Computed values

Q: What does r²SCAN+rVV10 give for monoclinic Pb3Se2Cl2 (space group C2/m)?
A: The mean atomic volume is 30 A^3/atom.